Simulation summary

Q: What does GGA-PBEsol give for diffusion of the pair of substitutional Cl and a vacancy on Si sites along the coincidence interface of tetragonal MoSi2(110) with N-terminated TiN(111) (4:9 coincidence cell, rotation angle 0.1°, TiN strained by 0.9% and 0.6%) (remark: the same calculation in r2SCAN missed its lab check; an idealized interface)?
A: The segregation energy relative to the same defect in bulk MoSi2 (negative = favourable) is -2.68 eV.